First-principles data

Task: estimate the hybrid DFT (HSE06) result for cubic SrPd3Ti4O12 (Im-3, cubic).
Answer: net magnetization 0.0 μB/atom